Simulation summary

- orthorhombic Sb2Se3, Sn_{Se}, 4c Wyckoff site, 3 Sb neighbors at an average of 2.87 Å, chemical potentials referenced to the elemental phases (Δμi = 0): HSE06 (remark: not checked against measurements) formation energy ΔEf with the Fermi level at the center of the bandgap 1.29 eV, favoured charge state with the Fermi energy at the middle of the band gap 0.00 e, formation energy (charge +4, Fermi level at VBM) -1.25 eV, formation energy (charge 0, Fermi level at VBM) 1.29 eV
- ordered Ga0.25Al0.75P [P-43m], Ge_{Al}, ordered compound, μi set to the pure elements: rev-vdW-DF2 with HSE06 band edges (remark: not checked against measurements) formation energy ΔEf with the Fermi level at the center of the bandgap 1.35 eV, favoured charge state with the Fermi energy at the middle of the band gap 1 e
- WO3 [P21/c], Zn_{W}, Δμi = 0 for all elements, relative to the elemental phases: rev-vdW-DF2 with HSE06 band edges (remark: not checked against measurements) formation energy ΔEf with the Fermi level at the center of the bandgap 8.41 eV, favoured charge state with the Fermi energy at the middle of the band gap 0.00 e
- rhombohedral Bi2Se3, Al_{i}, Δμi = 0 for all elements, relative to the elemental phases: rev-vdW-DF2 with HSE06 band edges (remark: a lower state may be missing; not checked against measurements) formation energy ΔEf with the Fermi level at the center of the bandgap -1.21 eV, favoured charge state with the Fermi energy at the middle of the band gap 3 e
- Al3YN4 [Cm], Er_{Y}, ordered compound, μi set to the pure elements: r2SCAN with HSE06 band edges (remark: the guest's 4f shell is frozen; not checked against measurements) formation energy ΔEf with the Fermi level at the center of the bandgap -0.20 eV, favoured charge state with the Fermi energy at the middle of the band gap 0.00 e
- tetragonal PbTiO3 [P4mm], Sc on Pb's site, with the pure elements as reservoirs: HSE06 (remark: a hybrid suits this metal reservoir poorly; not checked against measurements) formation energy ΔEf with the Fermi level at the center of the bandgap -5.40 eV, favoured charge state with the Fermi energy at the middle of the band gap 1 e, formation energy (charge +1, Fermi level at VBM) -6.96 eV, formation energy (charge 0, Fermi level at VBM) -4.01 eV
- Si, Zn_{Si}, Δμi = 0 for all elements, relative to the elemental phases: HSE06 (remark: not checked against measurements) formation energy ΔEf with the Fermi level at the center of the bandgap 2.06 eV, favoured charge state with the Fermi energy at the middle of the band gap -1 e, formation energy (charge -1, Fermi level at VBM) 2.63 eV, formation energy (charge -2, Fermi level at VBM) 3.43 eV
- ordered In0.25Al0.75As [P-43m], Y_{In}, ordered compound, μi set to the pure elements: rev-vdW-DF2 with HSE06 band edges (remark: not checked against measurements) formation energy ΔEf with the Fermi level at the center of the bandgap -0.69 eV, favoured charge state with the Fermi energy at the middle of the band gap 0.00 e
- As2Se3 [C2/m], Nb on As's site, on the 4i site with 6 Se neighbours at a mean 2.68 Å, with the pure elements as reservoirs: r2SCAN+rVV10 with HSE06 band edges (remark: not checked against measurements) formation energy ΔEf with the Fermi level at the center of the bandgap -1.88 eV, favoured charge state with the Fermi energy at the middle of the band gap 2 e
- ferroelectric orthorhombic HfO2, Fe_{i}, Δμi = 0 for all elements, relative to the elemental phases: r2SCAN with HSE06 band edges (remark: a lower state may be missing; not checked against measurements) formation energy ΔEf with the Fermi level at the center of the bandgap 3.65 eV, favoured charge state with the Fermi energy at the middle of the band gap 2 e
- zircon-type HfSiO4, Be_{Hf}, Δμi = 0 for all elements, relative to the elemental phases: rev-vdW-DF2 with HSE06 band edges (remark: not checked against measurements) formation energy ΔEf with the Fermi level at the center of the bandgap 6.28 eV, favoured charge state with the Fermi energy at the middle of the band gap -2 e
- rhombohedral AlLaO3 [R-3c], Si_{O}, Δμi = 0 for all elements, relative to the elemental phases: HSE06 (remark: not checked against measurements) formation energy ΔEf with the Fermi level at the center of the bandgap 9.32 eV, favoured charge state with the Fermi energy at the middle of the band gap 4 e, formation energy (charge +4, Fermi level at VBM) -1.64 eV, formation energy (charge +2, Fermi level at VBM) 5.16 eV, formation energy (charge 0, Fermi level at VBM) 12.44 eV